Computed values

| compound | method | remark | result |
|---|---|---|---|
| gas-phase reaction Hf(MeCp)(OiPr)3 → Hf(MeCp)(OiPr)2 + OiPr | a collision-limit estimate on r²SCAN-D4//PBE0-D3(BJ) | not checked against measurements | log10 of an upper bound on the high-pressure rate constant in s⁻¹ at 200 °C -29.9; log10 of an upper bound on the high-pressure rate constant in s⁻¹ at 300 °C -21.2; log10 of an upper bound on the high-pressure rate constant in s⁻¹ at 400 °C -15.0 |
| NH* dissociation to H* and N* on the Al/Rh-terminated RhAl(110) surface | rev-vdW-DF2 | - | d(N–H) at the transition state for the bond being cleaved 1.63 Å; ν_imag of the transition state (magnitude, slab frozen) 1042 1/cm; net atomic Bader charges summed over the adsorbate in the transition state -1.52 e; ΔZPE‡ (forward) -0.16 eV |